DFT results

formula  symmetry  method  ΔE_f [eV per atom]
LiPtSb2  P-3m1  r2SCAN  -0.58
Sb3SeBr7  P3m1  optB86b-vdW  -0.54